First-principles data

rev-vdW-DF2 predicts that CH₃CH₂C(O)CHCCHCHCH adsorbed on the Ru (0001) facet (remark: this method missed its lab check) has a formation energy taking CH₄(g), H₂O(g) and H₂(g) as reference states of 5.89 eV. r2SCAN+rVV10//rev-vdW-DF2 predicts that Mo(PF₂)(PF₃)₂ adsorbed on the Mo (110) facet (remark: the same calculation in rev-vdW-DF2 missed its lab check) has a formation energy ΔEf with respect to solid molybdenum and gaseous HF, PH₃ and H₂ of -7.81 eV. DD-PBE0 gives chlorine interstitial (Cl_i) in amorphous InGaZnO₄ (at a site where it rests at charge -1 as a chloride ion, with Cl bonded to In at 2.64 Å, Zn at 2.64 Å, Fermi level at the conduction band minimum, against ½Cl2) (remark: a learned potential made the glass; not checked against measurements; one site in one model) a defect formation energy E^f[X^q] for q = -1 of -1.95 eV. rev-vdW-DF2 gives H adatom on the Rh(111) surface with an initial CHC areal density of 4.0 nm⁻² (1.01 nm² cell) (remark: this method missed its lab check on clean surfaces; the surface itself rearranges) a formation energy with H₂(g) as the reference state of -0.54 eV and a change in adsorption energy relative to the clean surface (positive = weaker binding) of -0.02 eV.